Calculated properties

MgZr4Te8 (C2/m)
functional: r²SCAN+rVV10
nearest-neighbour Zr–Te distance: 2.88 Å
nearest-neighbour Mg–Te distance: 2.89 Å

orthorhombic AuCaSr2 (Cmcm)
functional: r2SCAN
nearest-neighbour Ca–Au distance: 3.00 Å
nearest-neighbour Sr–Au distance: 3.28 Å

rhombohedral In4CdSb4Se (R3m)
functional: r²SCAN+rVV10
nearest-neighbour In–Se distance: 2.63 Å
nearest-neighbour Cd–Sb distance: 2.77 Å
nearest-neighbour Cd–Se distance: 2.77 Å
nearest-neighbour In–Sb distance: 2.80 Å

Y2Ni17 (P63/mmc)
functional: r2SCAN
first-neighbor distance r(Ni–Ni): 2.32 Å
nearest-neighbour Y–Ni distance: 2.80 Å

Sr2AgAu3Al4 (P-4m2)
functional: r2SCAN
nearest-neighbour Au–Al distance: 2.59 Å
nearest-neighbour Ag–Al distance: 2.62 Å
nearest-neighbour Sr–Au distance: 3.42 Å

tetragonal Au3Ca2Sr (P4/mmm)
functional: r2SCAN
nearest-neighbour Ca–Au distance: 3.10 Å
nearest-neighbour Sr–Au distance: 3.31 Å

rhombohedral Al7Pd2Sc3 (R-3m)
functional: r2SCAN
nearest-neighbour Pd–Al distance: 2.55 Å
first-neighbor distance r(Al–Al): 2.62 Å
nearest-neighbour Sc–Pd distance: 3.07 Å
nearest-neighbour Sc–Al distance: 3.11 Å

hexagonal BiPdBa (P63/mmc)
functional: r²SCAN+rVV10
nearest-neighbour Pd–Bi distance: 2.71 Å
nearest-neighbour Ba–Pd distance: 3.65 Å

orthorhombic Ga6Ni6Sc (Immm)
functional: r2SCAN
nearest-neighbour Ni–Ga distance: 2.44 Å
nearest-neighbour Sc–Ga distance: 2.73 Å

monoclinic FeY3Te (P21/m)
functional: r²SCAN+rVV10
first-neighbor distance r(Fe–Fe): 2.41 Å
nearest-neighbour Y–Fe distance: 2.92 Å
nearest-neighbour Y–Te distance: 3.15 Å

tetragonal ZrHfGe2As2 (P4mm)
functional: r2SCAN
first-neighbor distance r(Ge–Ge): 2.60 Å
nearest-neighbour Hf–As distance: 2.75 Å
nearest-neighbour Zr–As distance: 2.77 Å

monoclinic C17H17N3O2 (Pc)
functional: r²SCAN+rVV10
nearest-neighbour H–N distance: 1.01 Å
nearest-neighbour C–H distance: 1.08 Å
nearest-neighbour C–O distance: 1.24 Å
nearest-neighbour C–N distance: 1.34 Å
first-neighbor distance r(C–C): 1.38 Å

orthorhombic Ga3InCa4 (Pmm2)
functional: r2SCAN
first-neighbor distance r(Ga–Ga): 2.73 Å
nearest-neighbour In–Ga distance: 2.80 Å
nearest-neighbour Ca–Ga distance: 3.16 Å
nearest-neighbour Ca–In distance: 3.20 Å

monoclinic FeMnTe4 (P2/m)
functional: r²SCAN+rVV10
nearest-neighbour Fe–Te distance: 2.65 Å
nearest-neighbour Mn–Te distance: 2.69 Å

La3Te4Br (Pnma)
functional: r²SCAN+rVV10
nearest-neighbour La–Br distance: 3.06 Å
nearest-neighbour La–Te distance: 3.28 Å

tetragonal AlPt6La2B (I4mm)
functional: r2SCAN
nearest-neighbour Pt–B distance: 2.13 Å
nearest-neighbour Pt–Al distance: 2.34 Å
nearest-neighbour La–Pt distance: 3.00 Å

cubic K4CaC3N6 (Im-3m)
functional: r2SCAN
nearest-neighbour C–N distance: 1.24 Å
nearest-neighbour Ca–N distance: 2.58 Å
nearest-neighbour K–N distance: 2.78 Å

Pd5AgP2 (Immm)
functional: r2SCAN
nearest-neighbour Pd–P distance: 2.29 Å
nearest-neighbour Pd–Ag distance: 2.92 Å

triclinic vanadium pentoxide (V2O5) (P1)
functional: r²SCAN+rVV10
nearest-neighbour V–O distance: 1.60 Å

tetragonal Fe4NbZr5 (P4/mmm)
functional: r2SCAN
nearest-neighbour Zr–Fe distance: 2.75 Å
nearest-neighbour Zr–Nb distance: 3.02 Å

monoclinic Sr4Se3S (P2/c)
functional: r²SCAN+rVV10
nearest-neighbour Sr–S distance: 3.04 Å
nearest-neighbour Sr–Se distance: 3.08 Å

Cs2CoO3 (Cmce)
functional: r²SCAN+U
nearest-neighbour Co–O distance: 1.75 Å
nearest-neighbour Cs–O distance: 3.03 Å

Ca3Pt2Zn4 (C2/m)
functional: r2SCAN
nearest-neighbour Pt–Zn distance: 2.52 Å
nearest-neighbour Ca–Zn distance: 3.05 Å
nearest-neighbour Ca–Pt distance: 3.06 Å

Ag3Pd3IrO8 (C2/m)
functional: r2SCAN
nearest-neighbour Ir–O distance: 1.93 Å
nearest-neighbour Pd–O distance: 1.99 Å
nearest-neighbour Ag–O distance: 2.15 Å

trigonal Al8ZrSc3 (P3m1)
functional: r2SCAN
first-neighbor distance r(Al–Al): 2.59 Å
nearest-neighbour Zr–Al distance: 3.09 Å
nearest-neighbour Sc–Al distance: 3.10 Å

orthorhombic PaPdRbS3 (Cmcm)
functional: r²SCAN+rVV10
nearest-neighbour Pd–S distance: 2.42 Å
nearest-neighbour Pa–S distance: 2.68 Å
nearest-neighbour Rb–S distance: 3.30 Å

orthorhombic Zr5GeBi2 (Pbam)
functional: r2SCAN
nearest-neighbour Zr–Ge distance: 2.60 Å
nearest-neighbour Zr–Bi distance: 2.99 Å

orthorhombic MnYLa2S5 (Cmc21)
functional: r2SCAN
nearest-neighbour Mn–S distance: 2.33 Å
nearest-neighbour Y–S distance: 2.70 Å
nearest-neighbour La–S distance: 2.95 Å

orthorhombic K5CsO2I2 (Cmmm)
functional: r²SCAN+rVV10
nearest-neighbour K–O distance: 2.63 Å
nearest-neighbour Cs–O distance: 2.86 Å
nearest-neighbour K–I distance: 3.66 Å

NpCr2Si2C (P4/mmm)
functional: r2SCAN
nearest-neighbour Cr–C distance: 1.97 Å
first-neighbor distance r(Si–Si): 2.39 Å
nearest-neighbour Np–C distance: 2.72 Å

monoclinic Mn6O5F7 (C2)
functional: r²SCAN+U
nearest-neighbour Mn–O distance: 1.83 Å
nearest-neighbour Mn–F distance: 1.98 Å

monoclinic Ni4TiZrHfAs4 (Pm)
functional: r2SCAN
nearest-neighbour Ni–As distance: 2.37 Å
nearest-neighbour Ti–As distance: 2.50 Å
nearest-neighbour Hf–Ni distance: 2.71 Å
nearest-neighbour Zr–As distance: 2.73 Å